Simulation summary

Q: What does transition-state theory on r2SCAN+rVV10 (no better than guessing on published processes) give for the initial uptake of MoOCl4 with no inhibitor on bare Mo(110) versus bare amorphous HfO2 (gas-phase precursor at a pressure of 10 Pa) (remark: this method missed its lab check on sticking probabilities; first steps on ideal surfaces, not a film's selectivity; one patch of a glass that a learned potential made; this approach missed its lab check on selectivity; uptake on Mo(110) may be too high; uptake on bare HfO2 may be too high)?
A: The log10 of the uptake rate on Mo(110) over that on bare HfO2 (250 °C) is 0.0, the log10 of the uptake rate on Mo(110) over that on bare HfO2 (400 °C) is 0.0 and the log10 of the uptake rate on Mo(110) over that on bare HfO2 (550 °C) is 0.0.